Compound  Case  Method  Remark  Result
amorphous InGaZnO4 of low density (5.24 g/cm³)  O atom (bonded to 2 In and 1 Ga; 3.21 Å from the defect) at an O vacancy holding one H (charge -1; as H on metal; the missing O was bonded to 2 In and 1 Zn; nearest metals In at 1.6 Å, In at 1.8 Å, Zn at 2.2 Å, Zn at 2.6 Å and In at 3.4 Å)  DFT-r2SCAN  not checked against measurements; a learned potential made the glass; metals trap two of the electrons, and in HSE06 such forms are almost never as stable as charge +1; without the cell's charged background, about 0.2 eV higher per unit of positive charge; with the core hole its sign may differ  initial-state O 1s core-level shift (CLS) from the mean O binding energy in the defect-free film 0.11 eV; O 1s binding energy shift in the initial-state approximation, relative to the same atom without the defect -0.06 eV
amorphous SiO2 with 4.1 OH per nm²  band of the antisymmetric C-H stretch of CH3 bonded to C (5 modes per cell) at the reacting site before the step O-H* + O-Hf(NEtMe)3* → (O)2Hf(NEtMe)2* + HNEtMe (earlier: Hf(NEtMe)4 binds at O-H and loses NEtMe as HNEtMe), 1.5 nm² cell  r2SCAN+rVV10  one small patch, and a learned potential made the glass  avg. bond length (stretching bonds) 1.093 angstrom; longitudinal Cartesian force constant between the bonded atoms 29.9 eV/Å²
amorphous HfO2 with 6.7 OH per nm²  full inhibitor layer of 3-hexyne (bound by hexyne + H* → C6H11*), 1.19 nm² cell, 2.5 molecules per nm²  r2SCAN+rVV10  this method missed its lab check on layers' densities and losses; one patch of a glass that a learned potential made; this layer may not form  mean reaction energy, ΔE_rxn, per molecule -1.81 eV; ΔE_rxn for re-adsorbing the most weakly bound molecule -1.71 eV